Simulation summary

[r2SCAN+rVV10] stannite Cu2CdSiTe4 (space group I-42m), neutral Cu vacancy, Cu-rich: formation energy = 0.1 eV
[r²SCAN] yavapaiite-type BaSn(PO4)2, neutral vacancy on the barium sublattice, Ba-rich chemical potentials: formation energy = 12.3 eV
[r2SCAN+U] MnSiO3 (space group P2_1/c), neutral vacancy on the oxygen sublattice, 4e site (0.38, 0.01, 0.22), under O-rich conditions: formation energy = 5.8 eV
[r2SCAN+rVV10] Mg3CdTe4 (space group P-43m), neutral Cd vacancy, Cd-rich: formation energy = 3.5 eV
[r²SCAN] YZnGe (space group P6_3/mmc), neutral vacancy on the zinc sublattice, Zn-rich chemical potentials: formation energy = 0.9 eV
[r2SCAN+rVV10] Sr4P2Se (space group Fd-3m), neutral vacancy on the selenium sublattice, Se-rich chemical potentials: formation energy = 4.4 eV
[r²SCAN] TaPt3 (space group Pmmn), neutral vacancy on the platinum sublattice, Wyck. 2b, frac. coords. 0.25 0.75 0.16, Pt-rich environment: formation energy = 1.4 eV
[r²SCAN] brownmillerite Sr2In2O5 (space group Ima2), neutral In vacancy, site 4b at 0.25 0.56 0.03, In-rich: formation energy = 5.9 eV
[r²SCAN] CsRb2SiF7 (space group P4/mbm), neutral Cs vacancy, Cs-rich: formation energy = 5.8 eV
[r2SCAN+rVV10] Sr2CaP4 (space group Fdd2), neutral Sr vacancy, Sr-rich: formation energy = 4.7 eV
[r2SCAN+rVV10] MgHg2Se2S (space group Cmc2_1), neutral vacancy on the magnesium sublattice, Mg-rich chemical potentials: formation energy = 4.5 eV
[r²SCAN] Ca3Si9B36C (space group R3m), neutral vacancy on the calcium sublattice, Ca-rich chemical potentials: formation energy = 4.1 eV
[r²SCAN] α-GaAsO4, neutral vacancy on the oxygen sublattice, O-rich chemical potential, lattice site 6c, frac. coords. [0.1, 0.7, 0.79]: formation energy = 2.9 eV
[r²SCAN] Mg2GaPN4 (space group Pmn2_1), neutral vacancy on the nitrogen sublattice, Wyck. 4b, frac. coords. 0.22 0.81 0.09, N-rich environment: formation energy = 3.8 eV
[r²SCAN] Hf2ON2 (space group I4/mmm), neutral vacancy on the nitrogen sublattice, N-rich chemical potentials: formation energy = 4.5 eV
[r²SCAN] NiRhCuZn (space group F-43m), neutral vacancy on the zinc sublattice, Zn-rich chemical potentials: formation energy = 1.4 eV
[r²SCAN] Mg3Nb2O8 (space group Cmce), neutral O vacancy, site 16g at 0.24 0.12 0.49, O-rich: formation energy = 6.2 eV
[r²SCAN] NiGe2 (space group Cmce), neutral vacancy on the germanium sublattice, 8e site (0.25, 0.24, 0.25), under Ge-rich conditions: formation energy = 0.2 eV
[r2SCAN+U] La2Ni2O5 (space group C2/c), neutral vacancy on the nickel sublattice, 4a site (0, 0, 0), Ni-rich conditions: formation energy = 2.5 eV
[r²SCAN] ZnMoO4 (space group P2/c), neutral vacancy on the zinc sublattice, Zn-rich chemical potentials: formation energy = 6.5 eV
[r²SCAN] Ca(PF6)F (space group P-1), neutral vacancy on the calcium sublattice, Ca-rich chemical potentials: formation energy = 14.2 eV
[r²SCAN] Ti2AlN (space group R3m), neutral vacancy on the nitrogen sublattice, N-rich chemical potentials: formation energy = 5.0 eV
[r²SCAN] sulvanite Cu3NbS4, neutral vacancy on the sulfur sublattice, S-rich chemical potentials: formation energy = 4.1 eV
[r²SCAN] ZrMnP (space group Pnma), neutral vacancy on the zirconium sublattice, Zr-rich chemical potentials: formation energy = 3.2 eV
[r²SCAN] BaAg2GeS4 (space group I-42m), neutral vacancy on the sulfur sublattice, S-rich chemical potentials: formation energy = 1.9 eV
[r²SCAN] In2AlN3 (space group Cmc2_1), neutral vacancy on the aluminum sublattice, Al-rich chemical potentials: formation energy = 8.9 eV
[r²SCAN] gamma-Zn3(PO4)2 (space group P2_1/c), neutral vacancy on the phosphorus sublattice, P-rich chemical potentials: formation energy = 12.6 eV
[r²SCAN] Zr5Sn4 (space group P6_3/mcm), neutral vacancy on the tin sublattice, Wyck. 2b, frac. coords. 0 0 0, Sn-rich environment: formation energy = 0.9 eV
[r²SCAN] Sr3Sc2O6 (space group I4/mmm), neutral O vacancy, site 4e at 0 0 0.3, O-rich: formation energy = 6.2 eV
[r²SCAN] double perovskite Ba2ScTaO6 (space group Fm-3m), neutral vacancy on the oxygen sublattice, O-rich chemical potentials: formation energy = 7.0 eV
[r²SCAN] CaInIrO6 (space group P-31c), neutral vacancy on the oxygen sublattice, O-rich chemical potentials: formation energy = 0.9 eV
[r2SCAN+rVV10] ordered In0.75Al0.25Sb (space group I-42m), neutral vacancy on the antimony sublattice, Sb-rich chemical potentials: formation energy = 2.9 eV